r2SCAN-D4//ωB97X-D3(BJ) gives gaseous GeH2(CO) (name: carbonyldihydridogermanium) (remark: not checked against measurements) an ionization energy without geometry relaxation of 9.12 eV, an ionization energy (adiabatic) of 8.58 eV, an adiabatic electron affinity of 0.75 eV and a vertical detachment energy of the anion of 1.40 eV.

ωB97M-V//ωB97X-D3(BJ) gives gaseous SnMe2(CF3) (name: dimethyl(trifluoromethyl)tin) (remark: not checked against measurements) an ionization energy without geometry relaxation of 8.11 eV, an ionization energy (adiabatic) of 7.15 eV, a vertical electron affinity EA_v of 1.64 eV, an adiabatic electron affinity of 2.35 eV and a vertical detachment energy of the anion of 2.80 eV.